## carbon-depositing step CCC* → C2* + C* on the (110) face of molybdenum
RPBE//rev-vdW-DF2 results
remark: not checked against measurements
surface reaction energy ΔE, each adsorbate in its own cell: -0.69 eV

## InGaZnO4 (indium gallium zinc oxide) (P2/m), interstitial O, with its cations ordered, net spin 1 μB at charge -1 and 0 μB at charge -2
r2SCAN results
remark: one charge is never the lowest (negative U)
mass-weighted atomic displacement between the relaxed -1 and -2 charge states: 4.05 amu^½ Å
maximum atomic displacement between charge states -1 and -2: 0.42 Å

## gas-phase ion-pair formation e⁻ + TiMeCl → TiCl⁺ + CH3⁻ + e⁻
PBE0-D3(BJ)//ωB97X-D3(BJ) results
remark: not checked against measurements
thermochemical reaction threshold ΔE(0 K): 9.78 eV

## the reaction SiH3SiHSiH3* → SiH3SiH* + SiH3* on Si-terminated Mo3Si(110)
r²SCAN+rVV10//rev-vdW-DF2 results
remark: the same calculation in rev-vdW-DF2 missed its lab check; an adsorbate has partly split
activation energy (Ea) relative to the adsorbed reactant state: 0.40 eV